We ran r2SCAN+rVV10 on Ti(OMe)4 adsorbed on bare Co(0001) (molecularly adsorbed at 0.68 per nm²) and found that its shortest bond from adsorbate Ti to surface Co is 2.29 Å, its shortest bond from adsorbate O to surface Co is 2.04 Å, its largest Ti-O bond length change upon adsorption is 0.262 Å and its largest C-O bond length change upon adsorption is 0.032 Å.
When a Ga atom (bonded to 4 O; 3.37 Å from the defect) at an O vacancy (charge +2; the missing O was bonded to 1 In, 1 Ga and 1 Zn; nearest metals In at 2.3 Å, Zn at 2.4 Å, Ga at 2.8 Å, In at 3.1 Å and Ga at 3.4 Å) in reduced-density amorphous InGaZnO4 (ρ = 5.24 g cm⁻³) is calculated with HSE06 on r2SCAN geometries (remark: such values missed their lab check; a learned potential made the glass), the NQCC C_Q for Ga-71 is 18.4 MHz.
When a silicon self-interstitial (Si_i) in β-silicon nitride (charge state -2, Cs symmetry) is calculated with PBEsol at r2SCAN's lattice, the defect bond length d_Si-N (shortest) is 2.268 Å.
When [MoO2Cl2(OH)(H2O)]⁻ in aqueous solution (singlet state, distorted octahedral geometry) is calculated with B3LYP-D4/C-PCM with no outer waters, the maximum harmonic frequency ω_max is 3815 1/cm.
When the band of the antisymmetric C-H stretch of CH3 bonded to N (the lower in wavenumber of 2 such; 9 modes per cell) at the reacting site after the step O-H* + Hf(NMe2)4 → O-Hf(NMe2)3* + HNMe2 on (2×1)-reconstructed Ge(100) surface with each dimer capped by one OH and one H and all OH on the same side of the row (cell area 1.3 nm²) is calculated with rev-vdW-DF2 (remark: the product may have lower forms), the d_avg of the bonds involved in the stretching mode is 1.109 Å.
We ran HISS on an O vacancy with added 2 H near the interface of amorphous Al2O3 on β-Ga2O3(-201) (1.1 Å into the amorphous Al2O3 from interface 1) (remark: one site in one model; a lower structure may be missing; includes a wider rearrangement of the stack; not checked against measurements) and found that its Eb relative to 2 free H atoms (positive if bound), at fixed charge q = +2 is 5.38 eV and its binding energy (positive if bound) relative to 2 free H atoms (Fermi level at mid-gap of β-Ga2O3) is 5.38 eV.
We ran r2SCAN with semicore states on a Zn atom (bonded to 4 O at 1.94 to 2.03 Å) in a-In-Zn-O (cation ratio In:Zn = 1:5) (quenched, defect-free, sample ID 2) (remark: such values missed their lab check; a learned potential made the glass) and found that its QCC C_Q for Zn-67 is 20.6 MHz.
When an isolated 0.71 nm thick (100) slab of cubic CoAl (cobalt aluminide) [Pm-3m] (5 atomic layers thick, Al-terminated top and bottom, current in the [011] direction at 300 K) is calculated with RPBE on rescaled PBEsol geometries (remark: not checked against measurements), the ballistic conductance per unit width for a Fermi level shift of -0.2 eV is 6.70 G₀/nm, the ballistic conductance per unit width for a Fermi level shift of -0.1 eV is 6.48 G₀/nm, the ballistic conductance per unit width for a Fermi level shift of +0.1 eV is 8.01 G₀/nm and the ballistic conductance per unit width for a Fermi level shift of +0.2 eV is 8.31 G₀/nm.
When an O atom (bonded to 1 In, 1 Ga and 1 Zn; 2.92 Å from the defect) at an O vacancy holding one H (charge +1; as H on metal; the missing O was bonded to 1 In and 3 Zn; nearest metals Zn at 2.0 Å, Zn at 2.1 Å, Zn at 2.4 Å, In at 2.5 Å and In at 3.0 Å) in amorphous indium gallium zinc oxide with an atomic ratio of In:Ga:Zn = 3:1:1 is calculated with r2SCAN (remark: such values missed their lab check; a learned potential made the glass), the ¹⁷O quadrupolar coupling constant C_Q is 4.61 MHz and the EFG tensor asymmetry is 0.42.
When H_i diffusion in hexagonal Ru (ruthenium) [P63/mmc] (∥ [001] (fastest axis), w/o tunneling) is calculated with r2SCAN+rVV10 + harmonic transition-state theory on rescaled r2SCAN geometries and vibrations (remark: the same calculation in r2SCAN missed its lab check on activation energies), the base-10 logarithm of the diffusivity D (m²/s) at 100 °C is -14.2, the base-10 logarithm of the diffusivity D (m²/s) at 400 °C is -10.6, the base-10 logarithm of the diffusivity D (m²/s) at 800 °C is -9.0, the Arrhenius activation energy Ea of diffusion at 400 °C is 0.58 eV and the log₁₀[D₀/(m² s⁻¹)] at 400 °C is -6.2.
We ran HSE06 on r2SCAN+rVV10 geometries on manganese-doped ZrO2, antipolar orthorhombic phase (Pbca), 9.38% of cation sites doped, 4.69% of oxygen sites vacant as compensation (unstressed, disorder represented by a single Zr29Mn3O61 quasirandom cell) (remark: not checked against measurements; a more distorted form of the stress-free polar phase is lower) and found that its ΔE vs. Pca2_1 is -12.9 meV per formula unit.
We ran harmonic transition-state theory on RPBE//rev-vdW-DF2 on the loss of one H atom from adsorbed SiH2I to the Cu(111) surface, leaving SiHI* and H* and found that its 200 °C forward rate constant, log10(k/s⁻¹) is 7.3, its 300 °C forward rate constant, log10(k/s⁻¹) is 8.1, its 400 °C forward rate constant, log10(k/s⁻¹) is 8.7 and its log10 of the site-normalized backward rate constant in s⁻¹ at unit coverages, 300 °C is 10.1.
We ran DD-RSH-CAM on a substitutional silicon impurity at the phosphorus site (SiP) in zincblende aluminum phosphide [F-43m] (remark: this method missed its lab check) and found that its (+1/0) donor level above the valence band is 0.35 eV, its (+1/0) donor level below the conduction band is 2.14 eV, its (0/-1) acceptor level above the valence band is 0.87 eV and its (0/-1) acceptor level below the conduction band is 1.62 eV.
When a free-standing 0.92 nm thick (111) film of Al [Fm-3m] (4 atomic layers) is calculated with PBEsol on rescaled r2SCAN geometries (remark: this method missed its lab check on elements' work functions), the electron work function is 4.11 eV.
We ran DD-r2SCAN on Cr on Ga's site in β-Ga2O3 [C2/m] (in its lowest form at each charge) (remark: not checked against measurements) and found that its relaxation volume in charge state 0 is 0.5 Å3.
When a complex of a substitutional carbon impurity at the oxygen site and a substitutional boron impurity at the silicon site (CO–BSi) in alpha-quartz silica (charge -1, spin 1, about C1 symmetry, nucleus: O with 2 Si at 1.60 to 1.64 Å, 2.84 Å from the atom with the most spin) is calculated with DD-PBE0 on HSE06 geometries, the Fermi contact hyperfine coupling a_iso of ¹⁷O is -3.94 MHz, the ¹⁷O axial hyperfine parameter b with A∥ = a + 2b is -1.97 MHz, the ¹⁷O quadrupolar coupling constant CQ is -5.23 MHz and the ∫(ρ↑ − ρ↓) dV over the atom's Voronoi cell is 0.027 electrons.
We ran optB88-vdW//r2SCAN+rVV10 on the reaction C4H9S* + H2O → BuSH + OH* at a full inhibitor layer of butanethiol (bound by BuSH + OH* → C4H9S* + H2O; 3.1 per nm²) on amorphous Ta2O5 film surface with an areal OH density of 4.7/nm² (1.27 nm² supercell) (remark: r2SCAN+rVV10 missed its lab check on layers' densities and losses; one patch of a glass that a learned potential made; the slab has a lower form) and found that its activation energy from the adsorbed state is 0.57 eV, its transition-state energy relative to the separated reactants is -0.25 eV, its final-state energy with products adsorbed, relative to reactants at infinite separation is -0.74 eV, its ΔEr for non-interacting reactants going to non-interacting products is 0.24 eV and its byproduct desorption energy, E_des is 0.98 eV.
When Pd grown pseudomorphically on the clean ZrN(100) surface (3 ML coverage) is calculated with r2SCAN+rVV10, the E_vac − EF is 4.47 eV, the nearest-neighbor distance from the first layer to substrate N is 2.09 Å, the Bader charge q per atom, first atomic layer is -0.25 e, the absolute Hirshfeld spin moment per atom of the top layer is 0.26 Bohr magnetons and the surface d-band center vs. EF, top layer is -1.81 eV.
We ran DD-PBE0 on r2SCAN geometries on Mo interstitial in a-Si4O5N2 (charge state 0, averaged over cells) (remark: not checked against measurements; a learned potential made the glass; a lower path may be missing) and found that its Em for migration 10 Å away from the lowest-energy site is 3.64 eV.
When a C atom (bonded to 3 H and O) of intact adsorbed MeOH on clean Si(100)-p(2×2) surface with asymmetric dimers (adsorption density 0.85 nm⁻²) is calculated with r2SCAN+rVV10, the bond distance R(C–H) is 1.09 Å, the bond distance R(C–O) is 1.47 Å and the vertical distance above the highest heavy atom of the adsorbate-free surface is 1.5 Å.
When a free pair of neutral selenium and hafnium atoms (most stable electronic state found, E = 0 for the dissociated atoms) is calculated with scalar-relativistic r2SCAN (remark: not checked against measurements; lacks spin-orbit coupling, which matters here), the energy relative to the separated atoms at R = 1 Å is 191.0 eV, the energy relative to the separated atoms at R = 1.1 Å is 121.4 eV, the energy relative to the separated atoms at R = 1.2 Å is 77.86 eV, the energy relative to the separated atoms at R = 1.3 Å is 50.33 eV, the energy relative to the separated atoms at R = 1.4 Å is 32.05 eV and the energy relative to the separated atoms at R = 1.5 Å is 19.07 eV.
We ran HISS on a complex of a hydrogen interstitial defect and a substitutional germanium impurity at the gallium site (H_i–Ge_Ga) in wurtzite gallium nitride (net spin moment: 0 μB for charge +2, 1 μB for charge +1, metastable defect configuration for charge +2) (remark: one charge is never the lowest (negative U); the pair isn't bound at some charges; such barriers missed their lab check, and real ones can be far lower) and found that its classical hole capture barrier at charge +1 from the configuration coordinate diagram is 0.81 eV.
When gaseous TiCl(OH)3 (name: chlorotrihydroxotitanium) is calculated with B2GP-PLYP-D3(BJ)//ωB97X-D3(BJ) (remark: not checked against measurements), the vertical IP is 10.99 eV, the adiabatic IP is 10.49 eV, the vertical EA is -0.03 eV, the EA_ad is 1.03 eV and the first VDE of the corresponding monoanion is 1.79 eV.
When Ti(NMe2)4 adsorbed on bare monoclinic ZrO2(-111) (molecularly adsorbed at 0.75 per nm²) is calculated with r2SCAN+rVV10, the substrate deformation energy E_def,sub is 1.34 eV, the distortion energy of the adsorbate, E_dist,ads is 2.89 eV, the interaction energy between the distorted adsorbate and distorted surface is -7.25 eV and the non-local van der Waals contribution to the adsorption energy is -1.13 eV.